{"compound": "corundum (aluminum(III) oxide)", "system": "Sc-on-Al substitution (Sc(Al)), charge -1, spin 1/2, about C1 symmetry, nucleus: Al with 6 O at 1.84 to 2.00 Å, 2.85 Å from the atom with the most spin", "method": "DFT-HSE06", "remark": "the isotropic part lacks core polarization", "smallest-magnitude principal component of A(²⁷Al) [MHz]": 6.27, "principal ²⁷Al hyperfine coupling of second-largest magnitude [MHz]": 6.45, "aluminum-27 A-tensor principal value with the largest magnitude [MHz]": 8.14}
{"compound": "the aqueous cleavage of the Zr-O bond of Zr(OH)3-OZr(OH)3 (a cluster model of ZrO2) by F⁻", "system": "no further explicit waters, etchant at 1 mol/L, an alternative to the lowest path found, a path on which the metal first binds the new group", "method": "PBE0-D3(BJ)/SMD//B3LYP-D4", "remark": "this method missed its lab check; the metal has fewer neighbors than in many solids, so may react far more easily than its film; the metal may hold too few waters; with so few waters the barrier may be far off; ωB97M-V's barriers on metals are below measured ones; forms with a further bridge, which can be much lower, were left out", "Gibbs free energy of activation ΔG‡ at 25 °C for the greatest climb from the reactants or any previously reached minimum [kJ/mol]": 86.9}
{"compound": "amorphous HfO2 on amorphous InGaZn4O7", "system": "O atom (bonded to 3 Hf at 2.03 to 2.19 Å; 3.1 Å from the defect's centre; 3.4 Å into the amorphous HfO2 from the interface) at an O vacancy with added H (charge +3; 5.1 Å into the amorphous HfO2 from the interface) in a stack", "method": "r2SCAN ΔSCF on HSE06 geometries", "remark": "atoms' shifts narrowly missed their lab check; one small model of the interface; includes a wider rearrangement of the stack; atoms move off their sites; the passivant doesn't stay bonded at the defect; the defect has rebonded away from its first site", "O 1s chemical shift relative to the same atom in the absence of the defect [eV]": 0.90}
{"compound": "bare C54-phase TiSi2(001)", "system": "Cl atom (in C2H6ClSi; bonded to Si, and to Ti of the surface) of reacted SiMe2Cl2 (split into C2H6ClSi (on Si and Ti) and Cl (on Ti)), coverage 0.64 × 10¹⁴ cm⁻²", "method": "r2SCAN on r2SCAN+rVV10 geometries", "remark": "the thin slab distorts; the surface is metastable, as it has a lower form; other products may be lower", "Bader charge on Cl in the ground state [e]": -0.77, "Bader charge on core-ionised Cl, counting the hole's positive charge [e]": -0.10, "ΔN_Bader of the adsorbate (core-hole state minus ground state, overestimates charge transfer)": 0.56}
{"compound": "amorphous In-Zn-O with In:Zn = 5:1", "system": "O atom (bonded to 3 In and 1 Zn; 3.42 Å from the defect) at an O vacancy (charge +2; the missing O was bonded to 1 In and 2 Zn; nearest metals Zn at 2.0 Å, Zn at 2.1 Å, In at 2.3 Å, Zn at 3.2 Å and In at 3.6 Å)", "method": "DFT-r2SCAN", "remark": "such values missed their lab check; a learned potential made the glass", "oxygen-17 quadrupolar coupling C_Q [MHz]": 3.26, "electric field gradient asymmetry parameter": 0.47}
{"compound": "SiBrCH3(ads) → CH3(ads) + SiBr(ads) on Mo(110)", "method": "RPBE//rev-vdW-DF2", "activation energy from the adsorbed reactant [eV]": 0.41}
{"compound": "the aqueous cleavage of the Si-O bond of SiF3-OSi(OH)3 (a cluster model of SiO2) by HF2⁻", "system": "no further explicit waters, etchant at 1 mol/L, associative path", "method": "ωB97M-V/SMD//B3LYP-D4", "remark": "this method missed its lab check; with so few waters the separated reactants lie too high, so the etchant seems too reactive", "complexation free energy at 25 °C (reactant complex minus separated reactants) [kJ/mol]": -8.5, "Gibbs energy of activation for TS1 measured from the separated reactants (Si-F formation and H transfer, 25 °C) [kJ/mol]": 0.0, "ΔG of the first intermediate (adduct) vs. separated reactants at 25 °C [kJ/mol]": -32.8, "ΔG‡ of TS2 (Si–F bond making with H transfer, 25 °C) measured from the separated reactants [kJ/mol]": 22.6, "ΔG of the second intermediate vs. separated reactants (adduct, 25 °C) [kJ/mol]": -52.2, "ΔG(TS3, Si–O cleavage) vs. separated reactants at 25 °C [kJ/mol]": -43.6}
{"compound": "clean GaN:Sc (10-10) (one Sc on the closest like outermost-layer site not bonded to the site of interest)", "system": "reaction Ga(CH3)3(g) → Ga(CH3)2* + CH3* (dissociative adsorption; Ga(CH3)2 goes to the N atom and CH3 to the Ga atom) at two bonded surface atoms (bare Ga and bare N), 1.32 nm² supercell", "method": "r2SCAN+rVV10", "Bader atomic charge Q(N) of the reacting atom in the transition-state structure [e]": -1.66, "Bader atomic charge Q(C) of the reacting atom in the transition-state structure [e]": -0.54}
{"compound": "orthorhombic (Pca2_1) Hf0.5Zr0.5O2(001) ferroelectric capacitor with W(110) electrodes at zero bias", "system": "8 cation planes thick, ordered alloy, bcc W strained to fit the film, abrupt single-domain model, polarization counted from cubic fluorite, with 1/2 H added for each outermost cation at its top interface, at the bottom electrode", "method": "PBEsol with a finer k-mesh on r2SCAN+rVV10 geometries", "remark": "the same calculation in r2SCAN+rVV10 missed its lab check; includes any change in the interface's bonding", "change in electron Schottky barrier height on polarization reversal (P away from minus toward the electrode) [eV]": -0.44}
{"compound": "AlN(10-10) slab with each top Al terminated by a single OH and each top N by a single H", "system": "Cl atom (bonded to Al; accepting an H bond from O; one of 3 alike) of intact adsorbed AlCl3, coverage 1.08 × 10¹⁴ cm⁻²", "method": "r2SCAN on r2SCAN+rVV10 geometries", "remark": "the surface is metastable, as it has a lower form; a bond of the surface opens", "Bader charge on Cl in the ground state [e]": -0.81, "Bader charge on core-ionised Cl, counting the hole's positive charge [e]": 0.02, "ΔN_Bader of the adsorbate (core-hole state minus ground state, overestimates charge transfer)": 0.11, "difference between the highest and lowest initial-state Cl 2p3/2 shifts of like atoms [eV]": 0.28}
{"compound": "cubic indium monophosphide", "space_group": "F-43m", "system": "interstitial In (In(i)), overall spin moment 0 μB when the defect charge is +3, 1 μB when it is +2", "method": "DD-r2SCAN", "remark": "such values missed their lab check", "reorganization energy in charge state +3, from the optimized geometry of charge state +2 [eV]": 0.18, "electron–phonon coupling strength (Huang–Rhys factor) in charge state +3, from the geometry of charge state +2": 6.7, "effective phonon energy ħΩ in charge state +3, along the +3/+2 configuration coordinate [meV]": 26, "reorganization energy in charge state +2, from the optimized geometry of charge state +3 [eV]": 0.17, "electron–phonon coupling strength (Huang–Rhys factor) in charge state +2, from the geometry of charge state +3": 6.2, "effective phonon energy ħΩ in charge state +2, along the +3/+2 configuration coordinate [meV]": 25}
{"compound": "C", "space_group": "Fd-3m", "system": "Sc on C's site, charge 0, spin 1/2, about Cs symmetry, nucleus: C with 4 C at 1.52 to 1.55 Å, 2.25 Å from the atom with the most spin, mean of 2 alike", "method": "r2SCAN on HSE06 geometries", "integrated spin magnetization in the atom's Voronoi volume [electrons]": 0.022}
{"compound": "hydroxylated m-HfO2(-111) with terminal and bridging OH coverages of 2.3 and 2.3 nm⁻²", "system": "C atom (bonded to 3 H and N; one of 4 alike) of intact adsorbed SiH2(NMe2)2, coverage 0.76 × 10¹⁴ cm⁻²", "method": "HSE06 ΔSCF on r2SCAN+rVV10 geometries", "remark": "its lab check passed, but had no case like this; a bond of the surface opens", "C 1s binding energy (referenced to the vacuum level of the adsorbate-free surface, calibrated to one measured line) [eV]": 290.50}
{"compound": "initially unpassivated ZrN(100) with iodine adsorbed to an areal density of 1.2 atoms/nm²", "system": "reaction HI(g) → I(surface) + 1/2 H2(g), 0.84 nm² supercell", "method": "rev-vdW-DF2//r2SCAN+rVV10", "remark": "not checked against measurements", "mean energy of reaction for building up this coverage from zero [eV]": -2.43}
{"compound": "PtSSe (Se-Pt-S upward) on PtSe2, AbC CaB stacked heterobilayer", "system": "stacking written from the bottom layer up, anion sites capitalized, lattice mismatch fully accommodated by strain", "method": "optB86b-vdW", "remark": "not checked against measurements", "electrostatic potential offset between vacuum plateaus (top minus bottom) [mV]": -706.0}
{"compound": "β-Ga2O3", "space_group": "C2/m", "system": "Fe on Ga's site next to Mg on Ga's site, charge -1, spin 5/2, on the Ga site with 6 O at a mean 2.00 Å and the Ga site with 6 O at a mean 2.00 Å, about C1 symmetry, nucleus: Fe with 6 O at 1.89 to 2.17 Å, part of the defect and with the most spin", "method": "DD-PBE0 on HSE06 geometries", "integrated spin magnetization in the atom's Voronoi volume [electrons]": 4.309}